Compound	System	Functional	Remark	¹⁷O QCC (C_Q) [MHz]
a-InGaZnO₄ cooled at a rate of 270 × 10¹² K/s	O atom (bonded to 1 In, 1 Ga and 1 Zn; 2.76 Å from the defect) at an O vacancy holding two H (charge 0; as two H on metals; the missing O was bonded to 2 In, 1 Ga and 1 Zn; nearest metals Ga at 1.8 Å, In at 2.2 Å, In at 2.3 Å, Zn at 2.3 Å and In at 3.6 Å)	LAK on r²SCAN geometries	such values missed their lab check; a learned potential made the glass	-2.40
a-InZnO (In:Zn = 1:3)	O atom (bonded to 1 In and 3 Zn; 2.64 Å from the defect) at interstitial H (charge -1; as H on metal; nearest metals Zn at 1.7 Å, Zn at 1.7 Å, Zn at 2.6 Å, In at 3.0 Å and Zn at 3.1 Å)	HSE06 on r²SCAN geometries	such values missed their lab check; a learned potential made the glass; usually not the lowest form at this charge; includes a lasting rearrangement of the glass	3.52